First-principles data

Calculations on the N–Mg complex (NO–MgHf) in baddeleyite-type HfO₂ (charge 0, spin 1/2, on the O site with 3 Hf at a mean 2.08 Å, about C1 symmetry, nucleus: O with 1 N at 1.37 Å, 1 Mg at 2.16 Å and 1 Hf at 2.19 Å, 1.37 Å from the atom with the most spin) with DFT-HSE06 yield a p-projected spin magnetization within the atom's PAW sphere of 0.140 electrons.
Calculations on the H–Ti complex (Hᵢ–Ti_Mg) in rock-salt MgO (charge 0, spin 1/2, about Cs symmetry, nucleus: O with 6 Mg at 2.03 to 2.19 Å and 1 H at 2.04 Å, 3.65 Å from the atom with the most spin) with DFT-HSE06 yield a p-projected spin magnetization within the atom's PAW sphere of -0.005 electrons.
With DFT-HSE06, we obtain for Ga on Al's site next to a vacancy of N in wurtzite AlN (P63mc) (charge -2, spin 1/2, about Cs symmetry, nucleus: N with 3 Al at 1.85 to 1.86 Å and 1 Ga at 2.06 Å, 4.3 Å from the atom with the most spin, mean of 2 alike) a p-projected spin magnetization within the atom's PAW sphere of 0.011 electrons.
Calculations on Rh incorporated on the Hf sublattice (RhHf) in ZrHfO₄ (Pc, #7) (polar orthorhombic phase, Hf and Zr in alternate (001) planes, charge 0, spin 1/2, about C1 symmetry, nucleus: O with 1 Rh at 2.07 Å, 2 Zr at 2.13 to 2.25 Å and 1 Hf at 2.35 Å, 2.07 Å from the atom with the most spin) with DFT-HSE06 yield a p-projected spin magnetization within the atom's PAW sphere of 0.076 electrons.
With DFT-HSE06, we obtain for Cr incorporated on the Sn sublattice (CrSn) in rutile SnO₂ (P4₂/mnm, #136) (charge +1, spin 1/2, about D2h symmetry, nucleus: O with 1 Cr at 1.90 Å and 2 Sn at 2.12 to 2.14 Å, 1.9 Å from the atom with the most spin, mean of 4 alike) (remark: the ground state is unsure) a p-projected spin magnetization within the atom's PAW sphere of -0.058 electrons.
Calculations on the Hf–Ca complex (HfY–CaY) in cubic Y₂O₃ (Ia3̄, #206) (charge +1, spin 1/2, on the Y site with 6 O at a mean 2.28 Å and the Y site with 6 O at a mean 2.28 Å, about C1 symmetry, nucleus: O with 3 Y at 2.30 to 2.53 Å and 1 Ca at 2.51 Å, with the most spin) with DFT-HSE06 yield a p-projected spin magnetization within the atom's PAW sphere of 0.632 electrons.
Calculations on the Zr–N complex (ZrAl–NO) in sapphire (Al₂O₃) (charge +1, spin 1/2, about C1 symmetry, nucleus: N with 3 Al at 1.91 to 2.05 Å and 1 Zr at 2.18 Å, part of the defect and with the most spin) with DFT-HSE06 yield a p-projected spin magnetization within the atom's PAW sphere of 0.524 electrons.
With DFT-HSE06, we obtain for Co incorporated on the Hf sublattice (CoHf) in hafnon (HfSiO₄) (charge -3, spin 1, about C2v symmetry, nucleus: O with 1 Si at 1.59 Å, 1 Hf at 2.11 Å and 1 Co at 2.27 Å, 2.27 Å from the atom with the most spin, mean of 2 alike) a p-projected spin magnetization within the atom's PAW sphere of 0.005 electrons.
With DFT-HSE06, we obtain for the Cl–Al complex (ClO–AlZr) in monoclinic ZrO₂ (charge +1, spin 1/2, on the O site with 3 Zr at a mean 2.09 Å, about C1 symmetry, nucleus: O with 4 Zr at 2.14 to 2.41 Å, 2.51 Å from the atom with the most spin) (remark: this charge is never the stable one) a p-projected spin magnetization within the atom's PAW sphere of 0.023 electrons.
With DFT-HSE06, we obtain for the vacancy–La complex (VO–LaZr) in zircon (ZrSiO₄) (charge 0, spin 1/2, about Cs symmetry, nucleus: O with 1 Si at 1.61 Å and 2 Zr at 2.22 to 2.26 Å, 1.61 Å from the atom with the most spin) (remark: this charge is never the stable one) a p-projected spin magnetization within the atom's PAW sphere of 0.063 electrons.
Calculations on B on Si's site next to N on O's site in Si2N2O (Cmc21) (charge -1, spin 1/2, about C1 symmetry, nucleus: N with 1 B at 1.51 Å and 1 Si at 1.69 Å, part of the defect and with the most spin) with DFT-HSE06 yield a p-projected spin magnetization within the atom's PAW sphere of 0.530 electrons.
With DFT-HSE06, we obtain for Fe incorporated on the La sublattice (FeLa) in A-La₂O₃ (charge +3, spin 2, about C1 symmetry, nucleus: O with 5 La at 2.61 to 2.81 Å and 4 O at 2.87 to 2.95 Å, 3.43 Å from the atom with the most spin) (remark: this charge is never the stable one; a lower, rearranged state exists) a p-projected spin magnetization within the atom's PAW sphere of 0.709 electrons.
Calculations on the vacancy–S complex (VO–SO) in beta-Ga₂O₃ (C2/m, #12) (charge +1, spin 1/2, on the O site with 3 Ga at a mean 1.91 Å and the O site with 3 Ga at a mean 1.91 Å, about C1 symmetry, nucleus: O with 3 Ga at 1.84 to 1.95 Å, 1.85 Å from the atom with the most spin) with DFT-HSE06 (remark: this charge is never the stable one) yield a p-projected spin magnetization within the atom's PAW sphere of 0.032 electrons.
With DFT-HSE06, we obtain for the F–Zr complex (Fᵢ–Zr_In) in bixbyite In₂O₃ (charge +1, spin 1/2, on the In site with 6 O at a mean 2.19 Å, about C1 symmetry, nucleus: O with 2 In at 2.13 to 2.33 Å, 1 Zr at 2.14 Å and 1 F at 2.23 Å, with the most spin) (remark: a lower, rearranged state exists) a p-projected spin magnetization within the atom's PAW sphere of 0.687 electrons.
Calculations on Nb incorporated on the Si sublattice (NbSi) in β-Si₃N₄ (P6₃/m, #176) (charge -1, spin 1, about Cs symmetry, nucleus: N with 2 Si at 1.69 Å and 1 Nb at 2.13 Å, 2.13 Å from the atom with the most spin) with DFT-HSE06 yield a p-projected spin magnetization within the atom's PAW sphere of 0.006 electrons.
Calculations on Al on Ga's site next to Cd on Ga's site in wurtzite GaN (P63mc) (charge 0, spin 1/2, about Cs symmetry, nucleus: N with 3 Ga at 1.90 to 1.92 Å and 1 Cd at 2.14 Å, 3.55 Å from the atom with the most spin, mean of 2 alike) with DFT-HSE06 yield a p-projected spin magnetization within the atom's PAW sphere of 0.038 electrons.
Calculations on Mo incorporated on the Ti sublattice (MoTi) in rutile TiO₂ (P4₂/mnm, #136) (charge 0, spin 1, about C2h symmetry, nucleus: O with 2 Ti at 1.96 to 1.97 Å and 1 Mo at 1.99 Å, 1.99 Å from the atom with the most spin, mean of 2 alike) with DFT-HSE06 yield a p-projected spin magnetization within the atom's PAW sphere of -0.003 electrons.
Calculations on Cd incorporated on the Ge sublattice (CdGe) in argutite (GeO₂) (charge 0, spin 1, about D2h symmetry, nucleus: O with 3 Ge at 1.88 to 1.89 Å, 4.36 Å from the atom with the most spin, mean of 2 alike) with DFT-HSE06 yield a p-projected spin magnetization within the atom's PAW sphere of 0.036 electrons.
With DFT-HSE06, we obtain for the K–C complex (Kᵢ–C_Si) in α-quartz SiO₂ (charge 0, spin 1/2, about C1 symmetry, nucleus: O with 1 C at 1.37 Å, 1 Si at 1.64 Å and 1 K at 2.48 Å, 1.37 Å from the atom with the most spin) a p-projected spin magnetization within the atom's PAW sphere of 0.061 electrons.
With DFT-HSE06, we obtain for the Li–Li complex (LiZn–LiZn) in ZnGaInO₄ (P2/m, #10) (Ga and Zn ordered in rows, charge -1, spin 1/2, about Cs symmetry, nucleus: O with 2 Ga at 1.86 to 2.12 Å and 2 Zn at 2.03 Å, 2.67 Å from the atom with the most spin) a p-projected spin magnetization within the atom's PAW sphere of 0.037 electrons.